Simulation summary

| formula | symmetry | functional | density of states within about 0.2 eV of the Fermi energy [states/eV per atom] |
|---|---|---|---|
| Mo2Ge | P-31m | LDA | 0.589 |